Formula	System	Method	Remark	Longest C-C bond length in the adsorbate [Å]	Maximum C-O bond length within the adsorbate [Å]
CoCp(CO)2 adsorbed on Co/Si-terminated CoSi(100) precovered with 1.9 (Cp) per nm²	1.56 nm² cell	rev-vdW-DF2	an adsorbed state may be short-lived	1.44	1.22